Calculated properties

Crystal, Symmetry, System, Method, Result
CoAu2Cu3Sn6, #156, -, DFT-r2SCAN, lattice parameter a 4.151 Å; c lattice constant 15.69 Å; theoretical density 9.615 g/cc; average distance from each atom to its closest neighbor 2.621 Å
Ge2Sb4SeTe7, Pm, +1.12% shear strain between [010] and [001], DFT-HSE06, calculated band-gap energy 0.38 eV